Computed values

Compound  Symmetry  Case  Functional  Remark  Overall reaction energy per atom removed [eV]
α-AlF3 (11-20) surface  -  reaction Al* + 3 F* + 2 PMe3(g) → Al vacancy + AlF3(PMe3)2(g) at a top Al atom (originally bonded to 5 F), surface unit cell of 1.39 nm²  r2SCAN+rVV10  not checked against measurements  1.95
bulk solid phase of PbF2  Fm-3m  etch reaction PbF2(s) + 2 HCOOH(g) → Pb(HCOO)2(g) + 2 HF(g)  ωB97M-V//r2SCAN+rVV10  only r2SCAN+rVV10 has a lab check's verdict  2.11